amorphous 47.1Ta2O5·33.8SiO2·19.1HfO2 by r2SCAN+rVV10 (remark: a learned potential made the glass; this method failed its lab check; its conductivities tend to be low) -> Allen-Feldman thermal conductivity (100 K) 0.324 W/(m K), Allen-Feldman thermal conductivity (150 K) 0.431 W/(m K), Allen-Feldman thermal conductivity (200 K) 0.509 W/(m K), Allen-Feldman thermal conductivity (250 K) 0.568 W/(m K), Allen-Feldman thermal conductivity (400 K) 0.677 W/(m K), Allen-Feldman thermal conductivity (500 K) 0.716 W/(m K)
amorphous 86.4SiO2·13.6P2O5 by r2SCAN+rVV10 (remark: a learned potential made the glass; this method failed its lab check; its conductivities tend to be low) -> Allen-Feldman thermal conductivity (600 K) 1.11 W/(m K)